Computed values

At the r2SCAN-D4//ωB97X-D3(BJ) level, the gas-phase dissociative electron attachment e⁻ + Te(NH2)(NEt2) → Te(NEt2) + NH2⁻ (remark: not checked against measurements) shows a thermodynamic threshold (T = 0 K) of 1.44 eV.
At the PBEsol on HSE06 geometries level, Y on Hf's site next to a vacancy of O in HfO2 (Pca21) (charge +2, spin 1/2, on the O site with 3 Hf at a mean 2.10 Å, about C1 symmetry, nucleus: Hf with 7 O at 2.01 to 2.25 Å, 3.09 Å from the atom with the most spin) (remark: the electron may be partly the host's own; the isotropic part lacks core polarization) shows a ¹⁷⁷Hf Fermi contact hyperfine interaction of -5.83 MHz and a ¹⁷⁷Hf dipolar HFC A_dip (A∥ = A_iso + 2A_dip) of -0.18 MHz.
According to ωB97M-V/SMD//B3LYP-D4, the aqueous cleavage of the Si-H bond of Si(OSiH3)(SiH3)2-H (a cluster model of silicon's native oxide) by F⁻ with NH4⁺ (3 further explicit waters, etchant at 1 mol/L, its parts already together, associative path) (remark: this method missed its lab check) has a largest free energy barrier at 25 °C measured from the reactants or any preceding minimum of 75.0 kJ/mol and a log₁₀(k_TST/s⁻¹) per bond (25 °C, [preassociated etchant] = 1 M) of -0.3.
According to HSE06 ΔSCF on r2SCAN geometries, O(As)-H(i) in B3 aluminum arsenide (charge 0, atom: Al with 1 H at 1.87 Å, 1 O at 1.96 Å and 3 As at 2.55 to 2.59 Å, 1.9 Å from the defect) (remark: such values missed their lab check, which had only other elements; one k-point can split like atoms by about 0.3 eV) has an Al 2p core-level shift relative to the perfect crystal of 1.00 eV.
At the ωB97M-V//r2SCAN+rVV10 level, the reaction O-InEt2* + H2O → O-InEt(OH)* + C2H6 (co-reactant's ligand exchange; following O-H* + InEt3 → O-InEt2* + C2H6; the grafted In is bonded to one O and two OH of the surface) on OH-terminated β-Ga2O3(010) with 5.8 terminal OH/nm² plus 5.8 bridging OH/nm² (surface supercell of 1.37 nm²) (remark: r2SCAN+rVV10 missed its lab check on barriers; a higher saddle may lie on the way; a lower path may exist; the saddle covers only a later part of the step; the saddle covers only part of the step) shows an Ea,rev (from adsorbed products) of 1.60 eV.
According to r2SCAN meta-GGA, an H atom (of a hydroxyl; nearest O at 1.007 and 1.60 Å; its O has Ga at 1.92 Å (which has 4 O), In at 2.14 Å (5 O)) at interstitial H (charge -1; as a hydroxyl; nearest metals Ga at 2.3 Å, Ga at 2.5 Å, In at 2.5 Å, In at 3.2 Å and In at 3.2 Å) in amorphous indium-gallium oxide (1:1 In:Ga) (remark: such values missed their lab check, which had only other elements; a learned potential made the glass; metals trap two of the electrons, and in HSE06 such forms are almost never as stable as charge +1; includes a lasting rearrangement of the glass) has a ²H quadrupole coupling C_Q (eQV_zz/h) of 0.171 MHz and an EFG asymmetry parameter η of 0.18.
According to r2SCAN meta-GGA, Ge on Si's site near the interface of SiO2 on Si0.75Ge0.25(001) strained to Si (5.5 Å from interface 2 in a-SiO2, coordinated by 4 O) (remark: one site in one model; shallow levels aren't counted) has a stable charge state q for EF anywhere in the Si0.75Ge0.25 band gap of 0.00 e.
According to r2SCAN meta-GGA, La(Hf)-H(i) in hafnium orthosilicate (No. 141) (q = 0) (remark: such values missed their lab check) has a defect-induced change in the 1s binding energy of one oxygen atom 3.1 Å from the center of the defect (initial-state model, relative to the perfect crystal) of -0.46 eV, a defect-induced change in the 1s binding energy of one oxygen atom 3.2 Å from the center of the defect (initial-state model, relative to the perfect crystal) of 0.17 eV, a defect-induced change in the 1s binding energy of one oxygen atom 3.3 Å from the center of the defect (initial-state model, relative to the perfect crystal) of -0.31 eV, a defect-induced change in the 1s binding energy of one oxygen atom 3.4 Å from the center of the defect (initial-state model, relative to the perfect crystal) of -0.51 eV, a defect-induced change in the 1s binding energy of one oxygen atom 3.6 Å from the center of the defect (initial-state model, relative to the perfect crystal) of 0.05 eV and a defect-induced change in the 1s binding energy of one oxygen atom 3.8 Å from the center of the defect (initial-state model, relative to the perfect crystal) of -0.31 eV.
At the LAK on r2SCAN geometries level, a Ga atom (bonded to 4 O; 3.89 Å from the defect) at an O vacancy (charge 0; the missing O was bonded to 1 In and 2 Ga; nearest metals Ga at 1.5 Å, In at 1.5 Å, Ga at 2.5 Å, Ga at 3.3 Å and In at 3.4 Å) in amorphous indium-gallium oxide (1:2 In:Ga) (remark: such values missed their lab check; a learned potential made the glass) shows a ⁷¹Ga NMR quadrupolar coupling parameter C_Q of -13.8 MHz.
According to r2SCAN meta-GGA, heavily Al-doped diamond (Fd-3m, doping concentration 5.5 × 10²¹ cm⁻³, 3.12% of C lattice sites) (neutral dopants in a periodic supercell, undoped r2SCAN lattice parameters) has a direction-averaged linear strain of the lattice at zero stress of 1.883 % and a linear lattice dilation per unit dopant density of 3.40 Å^3.
According to LAK on r2SCAN geometries, an H atom (neighbours Zn at 1.56 Å (which has 3 O); nearest O at 2.68 and 2.76 Å) at interstitial H (charge -1; as H on metal; nearest metals Zn at 1.6 Å, Ga at 2.6 Å, Zn at 2.7 Å, Zn at 3.0 Å and Ga at 3.0 Å) in amorphous Ga-Zn oxide (Ga:Zn = 1:5) (remark: such values missed their lab check, which had only other elements; a learned potential made the glass; usually not the lowest form at this charge; includes a lasting rearrangement of the glass) has a ²H quadrupole coupling C_Q (eQV_zz/h) of 0.067 MHz and an EFG asymmetry parameter η of 0.07.
According to binary-encounter-Bethe (BEB) theory on G0W0 levels//ωB97X-D3(BJ), gaseous CS (name: carbon monosulfide) (remark: not checked against measurements) has an electron-impact TICS at 12 eV of 0.0268 Å², an electron-impact TICS at 15 eV of 0.652 Å², an electron-impact TICS at 20 eV of 1.89 Å², an electron-impact TICS at 30 eV of 3.58 Å², an electron-impact TICS at 50 eV of 4.86 Å² and an electron-impact TICS at 70 eV of 5.07 Å².